{"formula": "monoclinic hafnium oxide", "sg": "P2_1/c, monoclinic", "case": "Sn–Ba complex (SnHf–BaHf)", "xc": "PBE0", "remark": "some electrons of Ba_Hf–Sn_Hf(-4) may be the host's own; the host may rearrange around Ba_Hf–Sn_Hf(-4)", "E_bind for Ba_Hf[−2] + Sn_Hf[−2] -> (Ba_Hf-Sn_Hf)[−4] (positive if bound) [eV]": -0.49}